{"formula": "SrAu4ZnIn", "sg": "I-4m2", "xc": "r2SCAN", "field gradient Vzz (Sr) [×10²¹ V/m²]": -0.22, "field gradient's asymmetry (Sr)": 0.00, "quadrupole coupling size (Sr) [MHz]": 1.64, "highest NQR line (Sr) [MHz]": 0.273}